DFT results

* Rh2MnMg [P4/mmm, no. 123], neutral rhodium on the magnesium site, 32-atom cell, μ_i = μ_i(pure element): r²SCAN formation energy 2.04 eV
* PdNbGe [P-62m, no. 189], neutral hydrogen interstitial defect, 27-atom cell, μ_i = μ_i(pure element): HSE (remark: doubtful: it includes the strain energy of another functional's geometry) formation energy 0.33 eV
* potassium tantalate (KTaO3) [R-3, no. 148], neutral lithium interstitial defect, 40-atom cell, μ_i = μ_i(pure element): PET-OMat-S (machine-learned potential) formation energy -0.78 eV
* MoW3S6Te2 [P-6m2, no. 187], neutral vacancy on the tellurium sublattice, 36-atom cell, μ_i = μ_i(pure element): HSE (remark: doubtful: it includes the strain energy of another functional's geometry) formation energy 1.09 eV
* ScAgCuAl [F-43m], neutral Al vacancy, 32-atom cell, from the pure elements: MS-B86bl (remark: doubtful: it includes the strain energy of another functional's geometry) formation energy 2.62 eV
* Y2SSe2 [Immm, no. 71], neutral selenium on the sulfur site, 35-atom cell, μ_i = μ_i(pure element): AM05 (remark: doubtful: it includes the strain energy of another functional's geometry) formation energy 0.18 eV
* CaZr2Pd9 [P4/mmm], neutral Zr vacancy, 24-atom cell, from the pure elements: PET-OMat-S (machine-learned potential) formation energy 4.81 eV
* Ga5Al3N4P4 [R3m], neutral Ga-on-Al antisite (next to 3 N and 1 P), 48-atom cell, from the pure elements: GGA-PBEsol formation energy 1.06 eV
* Cd2Sn3ZnO6 [Cm], neutral Cd vacancy (4-fold site), 24-atom cell, from the pure elements: r2SCAN+D3(BJ) formation energy 2.24 eV
* RhLiNa2Cl6 [R3, no. 146], neutral vacancy on the sodium sublattice (site 1 of 2), 30-atom cell, μ_i = μ_i(pure element): PET-OMat-S (machine-learned potential) formation energy 3.49 eV
* AlGaCo2Ir2Ti2 [P-4m2, no. 115], neutral cobalt on the titanium site (site 2 of 2), 32-atom cell, μ_i = μ_i(pure element): PET-OMat-S (machine-learned potential) formation energy 2.13 eV
* Rh6B2Sn3Bi2 [P-62m, no. 189], neutral vacancy on the bismuth sublattice, 26-atom cell, μ_i = μ_i(pure element): HSE (remark: doubtful: it includes the strain energy of another functional's geometry) formation energy 2.05 eV